Calculated properties

Crystal; Space group; System; Functional; Remark; Result
a free-standing (-111) film of 6 cation layers cut from monoclinic (P21/c) ZrO2; -; with 2 H2O taken up on each face, doped with 1 Ge for Zr per 44 Å² cell, dopants in the middle layers; r2SCAN on r2SCAN+rVV10 geometries; "not checked against measurements; sensitive to the arrangement of H"; magnitude of the change on doping in the vacuum-level step 0.00 eV
cubic Sc2O3; -; F at the O position paired with Zr at the Sc position, most stable geometry for each charge state; DD-r2SCAN; "the supercell may bias an open shell's anisotropy; not checked against measurements"; "lowest principal value of the elastic dipole (positive if it expands the crystal) (charge +1, Fermi level at the valence band top) 4.8 eV; middle principal value of the elastic dipole (positive if it expands the crystal) (charge +1, Fermi level at the valence band top) 5.5 eV; highest principal value of the elastic dipole (positive if it expands the crystal) (charge +1, Fermi level at the valence band top) 7.6 eV"
zinc-blende ZnSe; F-43m; Cl on Se's site next to In on Zn's site, in its lowest form at each charge; DFT-HSE06; "the pair may not be bound; not checked against measurements"; "transition level above valence band (+2/0) 1.65 eV; pressure coefficient of the transition level's height above the valence band (+2/0) -34 meV/GPa; pressure coefficient of the transition level's depth below the conduction band (+2/0) 106 meV/GPa"
amorphous ternary oxide containing gallium and zinc in a mole ratio of 1 to 5; -; "O atom (bonded to 1 Ga and 2 Zn; 3.76 Å from the defect) at an O vacancy (charge +2; the missing O was bonded to 4 Zn; nearest metals Zn at 1.9 Å, Zn at 2.0 Å, Zn at 2.3 Å, Zn at 2.4 Å and Ga at 2.9 Å)"; HSE06 on r2SCAN geometries; "such values missed their lab check; a learned potential made the glass"; quadrupole coupling C_Q of ¹⁷O 3.84 MHz
cobalt interstitial in amorphous GeS2; -; charge q = +1, EF − E_VBM = Eg/2, mean of the per-cell minimum-energy sites; PBEsol on r2SCAN geometries; "not checked against measurements; a learned potential made the glass; the guest binds to a flaw of the glass in some cells; charge or spin leaves the guest in some cells"; "solution energy (against bulk Co) 0.75 eV; solution energy (against a free Co atom) -5.07 eV"
MoN; Pnma, #62; diffusion of interstitial P, kick-out configuration with P in place of N at the energy minimum, transport along the fastest axis [001], PH3/H2 atmosphere with 1 bar of each gas, hypothetical dilute solution with no compound forming; r2SCAN + harmonic transition-state theory; "not checked against measurements; the defect's cell may have distorted, which slightly raises its energy; the small cell strains the interstitial, raising its energy; the small cell strains the saddle, raising its energy; one saddle of the network is mostly a move of host atoms, with an assumed prefactor; a lower path may have been missed; reaching this path from the most stable site may cost more"; "log10 of the permeability in atoms/(m s) (100 °C) -82.3; log10 of the permeability in atoms/(m s) (400 °C) -35.4; log10 of the permeability in atoms/(m s) (800 °C) -13.6"
gaseous Si(NMe2)2(NEtMe); -; name: bis(dimethylamido)(ethylmethylamido)silicon; G0W0@ωB97X-D3(BJ)//ωB97X-D3(BJ); not checked against measurements; "binding energy of occupied level 13 (counted from the highest, with levels of like energy grouped) 14.2 eV; binding energy of occupied level 14 (counted from the highest, with levels of like energy grouped) 14.8 eV; binding energy of occupied level 15 (counted from the highest, with levels of like energy grouped) 15.2 eV; binding energy of occupied level 16 (counted from the highest, with levels of like energy grouped) 15.3 eV; binding energy of occupied level 17 (counted from the highest, with levels of like energy grouped) 15.8 eV; binding energy of occupied level 18 (counted from the highest, with levels of like energy grouped) 16.2 eV"
In2S3 analogue of monolayer α-In2Se3; -; at +4% biaxial strain, in a form with sixfold metals and the middle anion off-centre, on the polar form's lattice; DFT-r2SCAN; not checked against measurements; energy relative to the polar form 119.81 meV per 5-atom cell
2H-AlN; -; Zr at the Al position paired with a N interstitial, charge +1, spin 1/2, about C1 symmetry, nucleus: Al with 4 N at 1.86 to 1.91 Å, 2.42 Å from the atom with the most spin; r2SCAN on HSE06 geometries; -; "quadrupole coupling eQVzz/h of ²⁷Al 11.3 MHz; net spin on the atom (in its Voronoi cell) 0.021 electrons"
perovskite-type BaTiO3 containing 2 K on Ba sites and 2 Nb on Ti sites per 8 formula units; -; SG Cm, 1 SQS, stress = 0, pseudocubic a ≤ b ≤ c; PBEsol on r2SCAN+rVV10 geometries; not checked against measurements; "mean Born effective charge of Ti along a 6.52 e; mean Born effective charge of Ti along b 6.52 e; mean Born effective charge of Ti along c 5.65 e; mean Born effective charge of Nb along a 8.14 e; mean Born effective charge of Nb along b 8.14 e; mean Born effective charge of Nb along c 7.84 e"
gas-phase abstraction MoO2(acac)2 + CH3 → MoO2(CH3C(O)CHC(CH2)O)(acac) + CH4; -; acac: acetylacetonate; r2SCAN-D4//ωB97X-D3(BJ); the same calculation in ωB97M-V missed its lab check on activation energies; activation enthalpy at 298 K (from separated reactants, doublet path) 15.9 kJ/mol
P-4m2 phase of Si3Ge with antimony substituted for 1.04% of its silicon atoms (3.8×10²⁰ dopants per cm³); -; ordered-alloy crystal, periodically repeated neutral dopant, C2v site next to 2 Si and 2 Ge, fixed undoped r2SCAN cell, no spin–orbit coupling; TASK on r2SCAN geometries; "not checked against measurements; another form is close in energy, and other methods may prefer it"; "shift of the valence band edge on doping (aligned at the host's cores) -0.022 eV; spectral weight kept by the valence band edge 100 %; share of the valence band edge on Sb 1.3 %; shift of the conduction band edge on doping (aligned at the host's cores) -0.052 eV; spectral weight kept by the conduction band edge 100 %; share of the conduction band edge on Sb 1.9 %"
a-In–Ga–Zn–O with cation ratio In:Ga:Zn = 1:4:1; -; "O atom (bonded to 1 In, 2 Ga and 1 Zn; 3.05 Å from the defect) at an O vacancy holding one H (charge +1; as H on metal; the missing O was bonded to 1 In and 3 Ga; nearest metals Ga at 1.9 Å, Ga at 2.1 Å, Ga at 2.5 Å, In at 2.5 Å and Ga at 3.2 Å)"; LAK on r2SCAN geometries; "such values missed their lab check; a learned potential made the glass"; quadrupole coupling C_Q of ¹⁷O 2.73 MHz
zinc-blende InP; -; N at the P position paired with a P vacancy, charge 0, spin 1/2, about C1 symmetry, nucleus: In with 3 P at 2.58 to 2.66 Å and 1 In at 3.24 Å, 4.24 Å from the atom with the most spin; DFT-HSE06; "this charge is never the stable one; the isotropic part lacks core polarization"; "isotropic ¹¹⁵In hyperfine coupling a 807 MHz; axial ¹¹⁵In hyperfine coupling b (A∥ = a + 2b) 21.4 MHz"
bare Ge(100), with buckled dimers (p(2×2)); -; reaction NH3 → NH2* + H* (dissociative adsorption), 1.28 nm² cell; transition-state theory on HSE06-D3(BJ)//r2SCAN+rVV10; r2SCAN+rVV10 missed its lab check on barriers; "log10 of the rate of crossing the barrier in s⁻¹ (from the gas at 1 Torr, per free site, 300 °C) 0.3; log10 of the rate of crossing the barrier in s⁻¹ (from the gas at 1 Torr, per free site, 400 °C) 0.6; log10 of the rate constant of crossing the barrier in s⁻¹ (from the adsorbed state, 100 °C) -4.6; log10 of the rate constant of crossing the barrier in s⁻¹ (from the adsorbed state, 200 °C) -1.1; log10 of the rate constant of crossing the barrier in s⁻¹ (from the adsorbed state, 300 °C) 1.2; log10 of the rate constant of crossing the barrier in s⁻¹ (from the adsorbed state, 400 °C) 2.8"
α-cristobalite SiO2(101) with 4.9 OCH3 per nm²; -; one impact of a neutral 50 eV Ar atom, incident along the normal, on a line that passes 2.00 Å from H 1.9 Å above the top and 1.51 Å from H 0.6 Å above the top, slab temperature 0 K, depth below the host's uppermost atom (above it counts as negative); r2SCAN molecular dynamics; one trajectory, not a mean; "kinetic energy of the projectile (at 0.8 fs) 50.01 eV; kinetic energy of the projectile (at 5 fs) 49.96 eV; kinetic energy of the projectile (at 9.2 fs) 49.70 eV; kinetic energy of the projectile (at 13.4 fs) 49.02 eV; kinetic energy of the projectile (at 17.6 fs) 47.80 eV; kinetic energy of the projectile (at 21.9 fs) 46.28 eV"
amorphous In-Ga-Zn oxide (In:Ga:Zn = 1:1:4); -; "O atom (bonded to 1 In and 2 Ga; 3.86 Å from the defect) at interstitial H (charge +1; as a hydroxyl; nearest metals Zn at 2.3 Å, Ga at 2.4 Å, Zn at 2.5 Å, Ga at 2.6 Å and Zn at 3.1 Å)"; HSE06 on r2SCAN geometries; "such values missed their lab check; a learned potential made the glass; includes a lasting rearrangement of the glass"; quadrupole coupling C_Q of ¹⁷O 4.82 MHz
a-In–Ga–Zn–O with cation ratio In:Ga:Zn = 3:2:1; -; "O atom (bonded to 3 In and 1 Ga; 2.56 Å from the defect) at an O vacancy with one H 2.3 Å away (charge -1; as H on metal; the missing O was bonded to 2 In and 2 Ga; the metals nearest to the vacant site are In at 1.8 Å, Ga at 2.2 Å, In at 2.4 Å, Ga at 2.4 Å and In at 2.8 Å)"; LAK on r2SCAN geometries; "such values missed their lab check; a learned potential made the glass; metals trap two of the electrons, and in HSE06 such forms are almost never as stable as charge +1"; quadrupole coupling C_Q of ¹⁷O 1.81 MHz
the reaction HCOOH* → COOH* + H* on Rh(111) precovered with 1.3 (Cp) per nm²; -; 1.57 nm² cell; optB88-vdW//rev-vdW-DF2; the same calculation in rev-vdW-DF2 missed its lab check on clean surfaces' barriers; "activation barrier from the adsorbed reactant 0.37 eV; reverse activation barrier from the separately adsorbed products 1.00 eV"
N2H4(ads) → 2 NH2(ads) on Ru(0001) with 5.9 preadsorbed O atoms per nm²; -; slab area 1.02 × 10⁻¹⁴ cm² per cell; harmonic transition-state theory on optB88-vdW//rev-vdW-DF2; "the same calculation in rev-vdW-DF2 missed its lab check on clean surfaces' barriers; any barrier to entering the layer is left out"; log10 of the reaction probability per collision from the gas (300 °C, if the layer doesn't block it) 0.0
bare In0.5Ga0.5As(110); -; Xe atom (no bond to the surface) of reacted XeF2 (split into Xe (with no bond to the surface), F (on Ga) and F (on As)), coverage 0.69 per nm²; HSE06 ΔSCF on r2SCAN+rVV10 geometries; "not checked against measurements; the alloy is an ordered stand-in; other products may be lower"; core-level Xe 3d5/2 binding-energy shift (relative to Xe bonded to 2 F in gaseous XeF2) -4.70 eV
amorphous Ga-Zn oxide (Ga:Zn = 1:2); -; "O atom (bonded to 4 Zn; 3.09 Å from the defect) at an O vacancy (charge 0; the missing O was bonded to 1 Ga and 2 Zn; nearest metals Zn at 1.3 Å, Ga at 1.6 Å, Zn at 1.7 Å, Zn at 3.4 Å and Ga at 3.5 Å)"; DFT-r2SCAN; "not checked against measurements; a learned potential made the glass; with the core hole its sign may differ"; "initial-state O 1s binding-energy shift (relative to its element's mean in the defect-free film) -0.44 eV; initial-state O 1s binding-energy shift (relative to the same atom without the defect) -0.01 eV"
amorphous ternary oxide containing gallium and zinc in a mole ratio of 5 to 1; -; "O atom (bonded to 2 Ga and 1 Zn; 3.86 Å from the defect) at an O vacancy holding one H (charge -1; as H on metal; the missing O was bonded to 3 Ga; nearest metals Ga at 1.8 Å, Ga at 1.8 Å, Ga at 1.9 Å, Zn at 3.6 Å and Ga at 3.6 Å)"; HSE06 on r2SCAN geometries; "such values missed their lab check; a learned potential made the glass; metals trap two of the electrons; the sign means little, as η is near 1"; quadrupole coupling C_Q of ¹⁷O 5.22 MHz
amorphous indium zinc oxide (5:1 In:Zn) with one O replaced by Cl; -; site-averaged value; HSE06 + transition-state theory with r2SCAN prefactors; "a learned potential made the glass; not checked against measurements; a lower hop is often missed; one hop doesn't show how mobile it is"; "log10 of the lowest-barrier hop's rate per second (charge +1, Cl moves to another place, at 100 °C) -13.8; log10 of the lowest-barrier hop's rate per second (charge +1, Cl moves to another place, at 250 °C) -6.1; log10 of the lowest-barrier hop's rate per second (charge +1, Cl moves to another place, at 400 °C) -1.8"